First-principles data

DFT-r2SCAN run on ZnHgSeTe(11-20) (R3m, No. 160), 6.5 Å thick film finished: VBM depth below vacuum = 5.5 eV
DFT-PBE run on InBr3 (C2/m, No. 12), 2D sheet, 1-layer slab finished: VBM depth below vacuum = 7.3 eV
HSE06@PBE run on 2H-SnS2 (P-3m1), sheet, 3 layers finished: VBM depth below vacuum = 7.2 eV [experiment: SnS2 (P-3m1): ionisation energy 6.44 eV (single crystal, 300 K, slight surface contamination, possible band bending, XPS)]
HSE06@PBE run on PtCs2C2(11-20) (P-3m1, No. 164), 11.5 Å thick film finished: VBM depth below vacuum = 2.6 eV
DFT-PBEsol run on HgCd2SeTe2(11-20) (P3m1, No. 156), 6.8 Å thick film finished: VBM depth below vacuum = 5.3 eV
DFT-HSE06 run on Zn2AsBr (R3m), (11-20) surface, 4.1 Å film finished: VBM depth below vacuum = 6.2 eV
DFT-PBE run on BaNaP(10-10) (P-62m, No. 189), 6.8 Å thick film finished: VBM depth below vacuum = 2.6 eV
PBE+D3(BJ) run on PtSeTe (P3m1, No. 156), 2D sheet, 1-layer slab (remark: doubtful) finished: VBM depth below vacuum = 5.6 eV
DFT-HSE06 run on MgO, (001) film, about 10 Å thick, with Ge for the outermost Mg finished: VBM depth below vacuum = 5.6 eV
PBE+D3(BJ) run on Ga2SeS (R3m, No. 160), 2D sheet, number of layers: 2 (remark: doubtful) finished: VBM depth below vacuum = 5.4 eV
PBE0@PBE run on sinoite (Si2N2O), (010) facet, 11.0 Å thick film finished: VBM depth below vacuum = 7.9 eV
DFT-PBE run on Bi2Sb4Se6Te3, S substitutional on Se (SSe) (next to 3 Sb) in a sheet, site fraction 1/12 (remark: doubtful) finished: VBM depth below vacuum = 5.6 eV
DFT-r2SCAN run on zinc-blende AlAs (F-43m), (110) surface, 18.1 Å film finished: VBM depth below vacuum = 5.6 eV [experiment: AlAs (F-43m): ionisation energy 6 eV]
DFT (LDA) run on CdI2-type MgI2 (P-3m1, No. 164), 2D sheet, 1-layer slab finished: VBM depth below vacuum = 6.6 eV
DFT-PBEsol run on CsNC(010) (Amm2, No. 38), 17.2 Å thick film finished: VBM depth below vacuum = 5.7 eV
AM05 run on cubic diamond (C), (111) facet, film thickness: 14.4 Å, termination: H finished: VBM depth below vacuum = 3.3 eV
DFT-PBE run on ScAlN2 (R-3m), (11-20) surface, 9.2 Å film finished: VBM depth below vacuum = 3.8 eV
HSE06@PBE run on HfSSe (P3m1, No. 156), 2D sheet, number of layers: 5 (remark: doubtful) finished: VBM depth below vacuum = 6.0 eV
HSEsol run on As, 2D sheet (remark: doubtful: the cell's symmetry or starting geometry may have kept it from a lower structure) finished: VBM depth below vacuum = 4.4 eV
RPBE run on rutile SnO2 (P42/mnm), (110) surface, 13.5 Å film finished: VBM depth below vacuum = 7.3 eV [experiment: SnO2 (P42/mnm): ionisation energy 7.9 eV (valence band maximum relative to vacuum)]
vdW-DF-cx run on TiGeO4(010) (Cmmm, No. 65), 16.3 Å thick film finished: VBM depth below vacuum = 7.7 eV
PBE+D3(BJ) run on CuLuS2(11-20) (P3m1, No. 156), 7.6 Å thick film finished: VBM depth below vacuum = 4.7 eV
HSE06@PBE run on NbTaLi2O6(11-20) (R-3, No. 148), 7.8 Å thick film finished: VBM depth below vacuum = 8.1 eV
DFT (LDA) run on Hf3ZrSe8 (P-3m1), sheet, 2 layers finished: VBM depth below vacuum = 5.7 eV